YPuS3 (Pnma) | r²SCAN | nearest-neighbour Y–S distance 2.76 angstrom | nearest-neighbour Pu–S distance 2.77 angstrom
Ba2Pt2Sn (C2/c) | r²SCAN | nearest-neighbour Pt–Sn distance 2.76 angstrom | nearest-neighbour Ba–Pt distance 3.27 angstrom
Fe6Co (R-3) | r²SCAN | nearest-neighbour Fe–Co distance 2.45 angstrom
Ag4Se2S (C2/m) | r²SCAN | NN Se–Se separation 2.49 angstrom | nearest-neighbour Ag–S distance 2.53 angstrom